Simulation summary

Task: estimate the r2SCAN and HSE06 result for CuP3O9 (Cc).
Answer: strongest infrared line 1151 cm-1, strongest infrared line's intensity 2620 km/mol, total infrared intensity 16261 km/mol and highest polar longitudinal frequency 1300 cm-1

Q: What does r2SCAN+U and HSE06 give for SnMn2ZnO6 (R3)?
A: The strongest infrared line is 476 cm-1, the strongest infrared line's intensity is 3320 km/mol, the total infrared intensity is 7721 km/mol and the highest polar longitudinal frequency is 637 cm-1.

Task: estimate the r2SCAN+rVV10 and r2SCAN result for Sn2Cs2O3 (Pnma).
Answer: strongest infrared line 519 cm-1, strongest infrared line's intensity 1260 km/mol, total infrared intensity 3590 km/mol and highest polar longitudinal frequency 648 cm-1

Q: What does r2SCAN give for LiErW2O8 (P2/c)?
A: The strongest infrared line is 789 cm-1, the strongest infrared line's intensity is 2146 km/mol, the total infrared intensity is 11000 km/mol and the highest polar longitudinal frequency is 936 cm-1.

Q: What does r2SCAN give for cubic spinel In2CdO4?
A: The strongest infrared line is 359 cm-1, the strongest infrared line's intensity is 3446 km/mol, the total infrared intensity is 4149 km/mol and the highest polar longitudinal frequency is 564 cm-1.

Q: What does r2SCAN give for ZnSiAsP (I212121)?
A: The strongest infrared line is 450 cm-1, the strongest infrared line's intensity is 253 km/mol, the total infrared intensity is 1072 km/mol and the highest polar longitudinal frequency is 480 cm-1.

Q: What does r2SCAN+U give for AlCoO3 (R-3)?
A: The strongest infrared line is 602 cm-1, the strongest infrared line's intensity is 1340 km/mol, the total infrared intensity is 3618 km/mol and the highest polar longitudinal frequency is 804 cm-1.

Q: What does r2SCAN give for Zr3Ni4Bi2Sb2 (I-42m)?
A: The strongest infrared line is 236 cm-1, the strongest infrared line's intensity is 726 km/mol, the total infrared intensity is 2568 km/mol and the highest polar longitudinal frequency is 249 cm-1.

Task: estimate the r2SCAN+U and HSE06 result for CsK2Fe3(P2O7)2Cl (P-1).
Answer: strongest infrared line 1077 cm-1, strongest infrared line's intensity 2152 km/mol, total infrared intensity 14308 km/mol and highest polar longitudinal frequency 1249 cm-1

Q: What does r2SCAN+U and HSE06 give for SrTi4O8 (P-1)?
A: The strongest infrared line is 310 cm-1, the strongest infrared line's intensity is 2826 km/mol, the total infrared intensity is 14026 km/mol and the highest polar longitudinal frequency is 765 cm-1.

Task: estimate the r2SCAN result for AgMgVO4 (Pnma).
Answer: strongest infrared line 824 cm-1, strongest infrared line's intensity 1265 km/mol, total infrared intensity 5048 km/mol and highest polar longitudinal frequency 925 cm-1

Task: estimate the r2SCAN+rVV10 and r2SCAN result for CHKN4O (P21/c).
Answer: strongest infrared line 2809 cm-1, strongest infrared line's intensity 3629 km/mol, total infrared intensity 5594 km/mol and highest polar longitudinal frequency 2928 cm-1

Task: estimate the r2SCAN result for β-UCdO4.
Answer: strongest infrared line 597 cm-1, strongest infrared line's intensity 2162 km/mol, total infrared intensity 5775 km/mol and highest polar longitudinal frequency 795 cm-1

Q: What does r2SCAN+U and HSE06 give for IrMnBaO6 (P312)?
A: The strongest infrared line is 462 cm-1, the strongest infrared line's intensity is 6425 km/mol, the total infrared intensity is 9470 km/mol and the highest polar longitudinal frequency is 699 cm-1.

Task: estimate the r2SCAN+rVV10 and r2SCAN result for PuBr3-type NdBr3.
Answer: strongest infrared line 132 cm-1, strongest infrared line's intensity 207 km/mol, total infrared intensity 480 km/mol and highest polar longitudinal frequency 197 cm-1

Task: estimate the r2SCAN result for CuRhSnS4 (Imma).
Answer: strongest infrared line 267 cm-1, strongest infrared line's intensity 159 km/mol, total infrared intensity 946 km/mol and highest polar longitudinal frequency 386 cm-1

Q: What does r2SCAN+rVV10 and r2SCAN give for GeAsSe (C2/m)?
A: The strongest infrared line is 271 cm-1, the strongest infrared line's intensity is 160 km/mol, the total infrared intensity is 402 km/mol and the highest polar longitudinal frequency is 303 cm-1.

Task: estimate the r2SCAN+U and HSE06 result for Ni2Ge3O8 (C2/m).
Answer: strongest infrared line 449 cm-1, strongest infrared line's intensity 2441 km/mol, total infrared intensity 8221 km/mol and highest polar longitudinal frequency 764 cm-1

Q: What does r2SCAN give for Zn3TeO6 (R3)?
A: The strongest infrared line is 419 cm-1, the strongest infrared line's intensity is 1743 km/mol, the total infrared intensity is 6193 km/mol and the highest polar longitudinal frequency is 714 cm-1.

Q: What does r2SCAN+rVV10 and r2SCAN give for BaLiP (P63/mmc)?
A: The strongest infrared line is 357 cm-1, the strongest infrared line's intensity is 545 km/mol, the total infrared intensity is 1661 km/mol and the highest polar longitudinal frequency is 398 cm-1.

Q: What does r2SCAN+rVV10 and r2SCAN give for In2ZnTe2S2 (P1)?
A: The strongest infrared line is 285 cm-1, the strongest infrared line's intensity is 473 km/mol, the total infrared intensity is 1857 km/mol and the highest polar longitudinal frequency is 327 cm-1.

Task: estimate the r2SCAN result for InMg2CuS4 (I-42m).
Answer: strongest infrared line 347 cm-1, strongest infrared line's intensity 789 km/mol, total infrared intensity 2427 km/mol and highest polar longitudinal frequency 402 cm-1

Task: estimate the r2SCAN result for CrK2O4 (Pnma).
Answer: strongest infrared line 921 cm-1, strongest infrared line's intensity 702 km/mol, total infrared intensity 2497 km/mol and highest polar longitudinal frequency 991 cm-1

Q: What does r2SCAN give for Bi2C3O9 (I213)?
A: The strongest infrared line is 1421 cm-1, the strongest infrared line's intensity is 7193 km/mol, the total infrared intensity is 13668 km/mol and the highest polar longitudinal frequency is 1526 cm-1.

Task: estimate the r2SCAN and HSE06 result for GdBO3 (C2/c).
Answer: strongest infrared line 990 cm-1, strongest infrared line's intensity 1381 km/mol, total infrared intensity 4732 km/mol and highest polar longitudinal frequency 1186 cm-1

Q: What does r2SCAN give for WAl2O6 (P42/mnm)?
A: The strongest infrared line is 376 cm-1, the strongest infrared line's intensity is 2130 km/mol, the total infrared intensity is 11567 km/mol and the highest polar longitudinal frequency is 868 cm-1.

Task: estimate the r2SCAN result for half-Heusler RuNbSb (F-43m).
Answer: strongest infrared line 229 cm-1, strongest infrared line's intensity 2349 km/mol, total infrared intensity 2578 km/mol and highest polar longitudinal frequency 297 cm-1

Q: What does r2SCAN give for Ca4HoO10B3 (Cm)?
A: The strongest infrared line is 1259 cm-1, the strongest infrared line's intensity is 3155 km/mol, the total infrared intensity is 13260 km/mol and the highest polar longitudinal frequency is 1367 cm-1.

Q: What does r2SCAN give for PbRe2O8 (P31m)?
A: The strongest infrared line is 883 cm-1, the strongest infrared line's intensity is 2766 km/mol, the total infrared intensity is 6411 km/mol and the highest polar longitudinal frequency is 1015 cm-1.

Q: What does r2SCAN+rVV10 and r2SCAN give for CH3NH3AsO2·H2O (P21)?
A: The strongest infrared line is 2777 cm-1, the strongest infrared line's intensity is 2396 km/mol, the total infrared intensity is 11914 km/mol and the highest polar longitudinal frequency is 3384 cm-1.

Q: What does r2SCAN+rVV10 and r2SCAN give for gamma-InSe (R3m)?
A: The strongest infrared line is 176 cm-1, the strongest infrared line's intensity is 226 km/mol, the total infrared intensity is 269 km/mol and the highest polar longitudinal frequency is 228 cm-1.

Q: What does r2SCAN+U and HSE06 give for V3O7 (C2/c)?
A: The strongest infrared line is 467 cm-1, the strongest infrared line's intensity is 1597 km/mol, the total infrared intensity is 14448 km/mol and the highest polar longitudinal frequency is 1101 cm-1.